Q: What does r2SCAN+rVV10 give for the reaction Mo(C6H6)* + H2 → Mo(H2)* + C6H6 (with the co-reactant's H-H bond parted) on amorphous TiO2 with 4.1 OH per nm², carrying the product of Mo(C6H6)2 → Mo(C6H6)* + C6H6 (1.46 nm² cell) (remark: one patch of a glass that a learned potential made; the precursor's own reaction is doubtful)?
A: The d_TS(Mo–H) of the bond formed in the reaction is 1.68 Å, the smallest of the 6 scissile molybdenum–carbon bond distances at the transition state is 2.38 Å, the longest molybdenum–carbon distance in the transition state among the 6 such bonds broken in the reaction is 2.67 Å, the minimum possible magnitude of the transition state's imaginary frequency is 112 cm⁻¹ and the ΔE_ZPE of the transition state with respect to the isolated reactants is 0.14 eV.